{"formula": "ilmenite-type magnesium metagermanate", "sg": "R-3, No. 148", "xc": "r2SCAN", "compliances at 0 K (S11 + S12) [1/TPa]": 2.13, "compliances at 0 K (S13) [1/TPa]": -0.57, "compliances at 0 K (S33) [1/TPa]": 3.58}
{"formula": "rhombohedral silver indium sulfide (AgInS2)", "sg": "R-3m, No. 166", "xc": "r2SCAN", "compliances at 0 K (S11 + S12) [1/TPa]": 7.71, "compliances at 0 K (S13) [1/TPa]": -3.87, "compliances at 0 K (S33) [1/TPa]": 13.6}
{"formula": "hexagonal Sc2Al", "sg": "P6_3/mmc, No. 194", "xc": "r2SCAN", "compliances at 0 K (S11 + S12) [1/TPa]": 5.20, "compliances at 0 K (S13) [1/TPa]": -0.89, "compliances at 0 K (S33) [1/TPa]": 7.05}
{"formula": "Ta4N5", "sg": "I4/m", "xc": "r2SCAN", "compliances at 0 K (S11 + S12) [1/TPa]": 1.52, "compliances at 0 K (S13) [1/TPa]": -0.30, "compliances at 0 K (S33) [1/TPa]": 1.48}
{"formula": "orthorhombic BaLaAlO4", "sg": "P2_12_12_1, No. 19", "xc": "r2SCAN", "compliances at 0 K (S11) [1/TPa]": 6.00, "compliances at 0 K (S22) [1/TPa]": 6.63, "compliances at 0 K (S33) [1/TPa]": 6.73, "compliances at 0 K (S12) [1/TPa]": -1.14, "compliances at 0 K (S13) [1/TPa]": -1.73, "compliances at 0 K (S23) [1/TPa]": -2.25}
{"formula": "SrSc2S4", "sg": "Pnma", "xc": "r2SCAN", "compliances at 0 K (S11) [1/TPa]": 9.71, "compliances at 0 K (S22) [1/TPa]": 8.33, "compliances at 0 K (S33) [1/TPa]": 9.20, "compliances at 0 K (S12) [1/TPa]": -1.61, "compliances at 0 K (S13) [1/TPa]": -2.77, "compliances at 0 K (S23) [1/TPa]": -2.44}